C1 N2 Nb2 Ti1 in #156, [11-20] axis strained uniaxially by -2.4% by PBEsol => DOS near EF (about ±0.2 eV) 0.422 states/eV per atom, strain-induced change in total energy 6.210 meV per atom, uniaxial stress σ (positive in tension) -8.550 GPa
B6 Lu1 in #221 by WC => DOS near EF (about ±0.2 eV) 0.117 states/eV per atom
As1 Bi1 Ga1 In1 in #25 by PBE+D3(BJ) (remark: doubtful) => DOS near EF (about ±0.2 eV) 0.069 states/eV per atom
Co2 Fe1 Ni1 in #123 by PBEsol => DOS near EF (about ±0.2 eV) 0.936 states/eV per atom, mean Fermi velocity ⟨vF⟩ 3.265 10⁵ m/s, degree of spin polarisation around EF -54.84 %, maximum site-projected spin moment 2.573 μB
ordered W0.5Mo0.5Ge0.5Si1.5 in #8, (001) biaxial strain, ε = +3% by LDA => DOS near EF (about ±0.2 eV) 0.178 states/eV per atom
SiTeBr2 in C2/m by rVV10 (remark: doubtful) => DOS near EF (about ±0.2 eV) 0.296 states/eV per atom
Nb1 O1 Te1 in #65, cell parameters taken from NbOSe by PBEsol => DOS near EF (about ±0.2 eV) 0.504 states/eV per atom
Au3 Cu1 Sn4 in #10, [001] axis strained uniaxially by -3% by PBEsol => DOS near EF (about ±0.2 eV) 0.319 states/eV per atom, strain-induced change in total energy 3.891 meV per atom, uniaxial stress σ (positive in tension) -2.118 GPa